Calculated properties

GW (G0W0 from r2SCAN) predicts that tusionite (B2MnO6Sn) has a calculated band-gap energy of 4.82 eV.

HSE06 gives Cu2HgS3SiTe (Cm) a calculated band-gap energy of 1.21 eV.